Computed values

Tl2SrFe3F12 in C2/m, No. 12; r2SCAN+U; hull distance 17 meV/atom; theoretical density 5.30 g/cm^3; heat of formation with spin-orbit effects included -2.727 eV/atom
La5SnBi4 in I4/m; r2SCAN+rVV10; stiffness matrix element C11 108 GPa; stiffness matrix element C12 30.8 GPa; stiffness matrix element C13 17.3 GPa; stiffness matrix element C33 125 GPa; stiffness matrix element C44 13.2 GPa; stiffness matrix element C66 27.7 GPa